| Formula | Symmetry | Method | High-frequency dielectric constant used as input to AMSET |
|---|---|---|---|
| Cu2MgSiS4 | Pmn21 | perturbation theory (r²SCAN) | 6.0 |